Q: What does LAK + Boltzmann transport with a constant relaxation time give for A15 Mo3Pt (r2SCAN lattice parameters and atomic positions) (remark: the same calculation in r2SCAN missed its lab check on Hall coefficients for a constant mean free path; the lattice has imaginary phonons at 295 K in one or more functionals)?
A: The ordinary RH (295 K, B → 0) is -1.63 ×10⁻¹⁰ m³/C.

Task: estimate the LAK + Boltzmann transport with a constant mean free path result for Pd5B2 [C2/c] (r2SCAN structure, axes b < c < a) (remark: the same calculation in r2SCAN missed its lab check; a component's sign depends on the scattering that is assumed).
Answer: directional mean of the ordinary Hall coefficient for ωcτ ≪ 1 at 295 K (RH < 0 for electrons) 0.928 ×10⁻¹⁰ m³/C

Q: What does HSE06 + Boltzmann transport with a constant mean free path give for orthorhombic CaPdPb [Pnma, no. 62] (r2SCAN-relaxed structure, b < a < c) (remark: the same calculation in r2SCAN missed its lab check)?
A: The normal Hall coefficient at 295 K (low field along a, negative for n-type conduction) is 0.201 ×10⁻¹⁰ m³/C, the ordinary RH at 295 K (H ∥ b, low-field limit, negative if electron-like) is -3.17 ×10⁻¹⁰ m³/C, the normal Hall coefficient at 295 K in a weak magnetic field parallel to c (negative for n-type conduction) is -4.34 ×10⁻¹⁰ m³/C and the directional mean of the ordinary Hall coefficient for ωcτ ≪ 1 at 295 K (RH < 0 for electrons) is -2.44 ×10⁻¹⁰ m³/C.

Q: What does r2SCAN + Boltzmann transport with a constant relaxation time give for Li2RhGa [F-43m] (r2SCAN structure) (remark: this method missed its lab check on Hall coefficients for a constant mean free path; the mean Hall coefficient's sign depends on the scattering that is assumed)?
A: The ordinary RH (295 K, B → 0) is 0.206 ×10⁻¹⁰ m³/C.

Task: estimate the r2SCAN with spin–orbit coupling + Boltzmann transport with a constant mean free path result for ZrRuAs [P-62m] (r2SCAN structure) (remark: the same calculation in r2SCAN missed its lab check; so anisotropic that a polycrystal's value can lie far from the mean).
Answer: normal Hall coefficient at 295 K (low field along a, negative for n-type conduction) -1.14 ×10⁻¹⁰ m³/C, normal Hall coefficient at 295 K in a weak magnetic field parallel to c (negative for n-type conduction) 22.1 ×10⁻¹⁰ m³/C and directional mean of the ordinary Hall coefficient for ωcτ ≪ 1 at 295 K (RH < 0 for electrons) 6.61 ×10⁻¹⁰ m³/C

Q: What does PBEsol + Boltzmann transport with a constant relaxation time give for orthorhombic HfAu3 [Pmmn, no. 59] (r²SCAN meta-GGA geometry, axes labelled b, c, a from longest to shortest) (remark: the same calculation in r2SCAN missed its lab check on Hall coefficients for a constant mean free path; a component's sign depends on the scattering that is assumed; so anisotropic that a polycrystal's value can lie far from the mean)?
A: The normal Hall coefficient at 295 K (low field along a, negative for n-type conduction) is -3.93 ×10⁻¹⁰ m³/C, the ordinary RH at 295 K (H ∥ b, low-field limit, negative if electron-like) is -1.19 ×10⁻¹⁰ m³/C, the normal Hall coefficient at 295 K in a weak magnetic field parallel to c (negative for n-type conduction) is -1.12 ×10⁻¹⁰ m³/C and the directional mean of the ordinary Hall coefficient for ωcτ ≪ 1 at 295 K (RH < 0 for electrons) is -2.08 ×10⁻¹⁰ m³/C.

Q: What does r2SCAN with spin–orbit coupling + Boltzmann transport with a constant mean free path give for hexagonal La3TiSb5 [P6_3/mcm, no. 193] (r2SCAN lattice parameters and atomic positions) (remark: the same calculation in r2SCAN missed its lab check; without dispersion, so weakly bound layers or chains may lie too far apart; the mean Hall coefficient's sign depends on the scattering that is assumed; so anisotropic that a polycrystal's value can lie far from the mean)?
A: The normal Hall coefficient at 295 K (low field along a, negative for n-type conduction) is 6.95 ×10⁻¹⁰ m³/C, the normal Hall coefficient at 295 K in a weak magnetic field parallel to c (negative for n-type conduction) is -27.6 ×10⁻¹⁰ m³/C and the directional mean of the ordinary Hall coefficient for ωcτ ≪ 1 at 295 K (RH < 0 for electrons) is -4.56 ×10⁻¹⁰ m³/C.

Task: estimate the LAK + Boltzmann transport with a constant mean free path result for orthorhombic NbReSi [Ima2, no. 46] (relaxed using the r2SCAN functional, c the shortest axis and b the longest) (remark: the same calculation in r2SCAN missed its lab check; the mean Hall coefficient's sign depends on the scattering that is assumed).
Answer: normal Hall coefficient at 295 K (low field along a, negative for n-type conduction) 14.4 ×10⁻¹⁰ m³/C, ordinary RH at 295 K (H ∥ b, low-field limit, negative if electron-like) -7.92 ×10⁻¹⁰ m³/C, normal Hall coefficient at 295 K in a weak magnetic field parallel to c (negative for n-type conduction) 5.39 ×10⁻¹⁰ m³/C and directional mean of the ordinary Hall coefficient for ωcτ ≪ 1 at 295 K (RH < 0 for electrons) 3.95 ×10⁻¹⁰ m³/C

Task: estimate the LAK + Boltzmann transport with a constant relaxation time result for tetragonal Pt3Ge [I4/mcm, no. 140] (r2SCAN lattice parameters and atomic positions) (remark: the same calculation in r2SCAN missed its lab check on Hall coefficients for a constant mean free path; the lattice has imaginary phonons at 295 K in one or more functionals).
Answer: normal Hall coefficient at 295 K (low field along a, negative for n-type conduction) 3.80 ×10⁻¹⁰ m³/C, normal Hall coefficient at 295 K in a weak magnetic field parallel to c (negative for n-type conduction) -40.8 ×10⁻¹⁰ m³/C and directional mean of the ordinary Hall coefficient for ωcτ ≪ 1 at 295 K (RH < 0 for electrons) -11.1 ×10⁻¹⁰ m³/C

Task: estimate the r2SCAN + Boltzmann transport with electron-phonon scattering result for L12-ordered CuAu3 (remark: this method missed its lab check on Hall coefficients for a constant mean free path).
Answer: ordinary RH (295 K, B → 0) -0.461 ×10⁻¹⁰ m³/C and phonon-limited μH(295 K) 9.3 cm² V⁻¹ s⁻¹

Task: estimate the r2SCAN + Boltzmann transport with a constant relaxation time result for orthorhombic TiNiAs [Pnma, no. 62] (r2SCAN-relaxed structure, b < a < c) (remark: this method missed its lab check on Hall coefficients for a constant mean free path; a component's sign depends on the scattering that is assumed).
Answer: normal Hall coefficient at 295 K (low field along a, negative for n-type conduction) 0.652 ×10⁻¹⁰ m³/C, ordinary RH at 295 K (H ∥ b, low-field limit, negative if electron-like) -0.133 ×10⁻¹⁰ m³/C, normal Hall coefficient at 295 K in a weak magnetic field parallel to c (negative for n-type conduction) 3.31 ×10⁻¹⁰ m³/C and directional mean of the ordinary Hall coefficient for ωcτ ≪ 1 at 295 K (RH < 0 for electrons) 1.28 ×10⁻¹⁰ m³/C

Task: estimate the HSE06 + Boltzmann transport with a constant relaxation time result for ScAu2 [I4/mmm] (r2SCAN structure) (remark: the same calculation in r2SCAN missed its lab check on Hall coefficients for a constant mean free path; the mean Hall coefficient's sign depends on the scattering that is assumed).
Answer: normal Hall coefficient at 295 K (low field along a, negative for n-type conduction) -4.36 ×10⁻¹⁰ m³/C, normal Hall coefficient at 295 K in a weak magnetic field parallel to c (negative for n-type conduction) 1.57 ×10⁻¹⁰ m³/C and directional mean of the ordinary Hall coefficient for ωcτ ≪ 1 at 295 K (RH < 0 for electrons) -2.38 ×10⁻¹⁰ m³/C